r2SCAN+rVV10 run on a shorted capacitor of wurtzite AlN (0001) between Ru(0001) electrodes, 8 cation planes thick, hcp Ru strained to fit the film, abrupt single-domain model, with 1/3 N removed for each outermost cation at its top interface, polarized toward the top interface, at the interface that the polarization points toward (remark: not checked against measurements; the film reconstructed here) finished: interfacial Al–Ru contact density (Al in the film, Ru in the electrode) = 36.0 per nm², shortest contact distance between film Al and electrode Ru atoms = 2.57 angstrom, average Al(film)–Ru(electrode) contact distance = 2.60 angstrom